crystal, symmetry, case, theory, result
Cd5S2Te3, I-4m2, -, WC, lowest zone-center optical phonon frequency (negative if imaginary) 11.41 cm⁻¹
Cs2Al2P2S, C2/m, -, PET-OMat-S (machine-learned potential), "lowest zone-center optical phonon frequency (negative if imaginary) 43.55 cm⁻¹; isotropic average of the lattice thermal conductivity tensor at 300 K 1.812 W m-1 K-1; κl,avg (300 K, no isotope scattering) 1.814 W m-1 K-1"
Ga₂Ag₂GeO₆, C2/m, -, r²SCAN, lowest zone-center optical phonon frequency (negative if imaginary) 64.70 cm⁻¹
Rh2CdZn3, Cmmm, -, r²SCAN, lowest zone-center optical phonon frequency (negative if imaginary) 101.5 cm⁻¹
SnLa₃, I4/mmm, -, PET-OMAD-S (machine-learned potential), lowest zone-center optical phonon frequency (negative if imaginary) 51.52 cm⁻¹
ZnAgMg₂Ba, I4mm, -, optPBE-vdW, lowest zone-center optical phonon frequency (negative if imaginary) 80.13 cm⁻¹
TiPt4Al, Cmmm, +1% biaxial strain in the (001) plane, PET-MAD-S 1.6 (machine-learned potential), lowest zone-center optical phonon frequency (negative if imaginary) 61.00 cm⁻¹
Zr2NiSi, P21/m, -, HSE06, lowest zone-center optical phonon frequency (negative if imaginary) 111.2 cm⁻¹